Calculated properties

Task: estimate the r2SCAN meta-GGA result for interstitial oxygen in amorphous indium gallium zinc oxide (In:Ga:Zn = 1:1:2) (at a site where it rests at charge 0 as a peroxide ion, with O bonded to Ga at 1.97 Å, Ga at 2.05 Å, and O bonded to Ga at 1.92 Å, Zn at 1.95 Å, Fermi level at the conduction band minimum, against ½O2) (remark: a learned potential made the glass; not checked against measurements, and a related check on crystals missed; one site in one model; includes a lasting rearrangement of the glass).
Answer: energy of formation for charge state -2 -0.64 eV

Task: estimate the r2SCAN+rVV10//rev-vdW-DF2 result for incoming H atom adsorbed on Rh(111) with 3.0 CH2CHCH2 per nm² already on the surface (1.01 nm² cell) (remark: the same calculation in rev-vdW-DF2 missed its lab check on clean surfaces; the slab's lower magnetic state isn't used).
Answer: formation energy relative to H2(g) -0.62 eV and ΔΔE_ads vs. clean surface (positive = weaker binding) 0.01 eV

Q: What does optB88-vdW//rev-vdW-DF2 give for CH3N(CH)CH2 on Mo(110) (remark: the same calculation in rev-vdW-DF2 missed its lab check)?
A: The formation energy referenced to gas-phase CH4, NH3 and H2 is 2.00 eV.

Q: What does HSE06 hybrid DFT give for interstitial F in amorphous In-Ga oxide (In:Ga = 3:1) (at a site where it rests at charge -1 as a fluoride ion, with F bonded to Ga at 1.86 Å, In at 2.55 Å, Fermi level at the conduction band minimum, against ½F2) (remark: a learned potential made the glass; not checked against measurements; one site in one model)?
A: The energy of formation for charge state -1 is -2.76 eV.